compound & space group & system & functional & remark & result \\
\hline
gadolinium osmium aluminum boride (GdOs$_2$Al$_2$B) & P4/mmm & - & r²SCAN & - & principal component of the electric field gradient at the osmium site -21.1 ×10²¹ V/m²; EFG asymmetry parameter η at the Os site 0.94 \\
tantalum vanadium oxide (Ta$_9$VO$_{25}$) & I$\bar{4}$ & vanadium self-interstitial & r2SCAN with HSE06 band edges & further charges may be stable & transition level ε(5+/4+) measured from the VBM 0.79 eV \\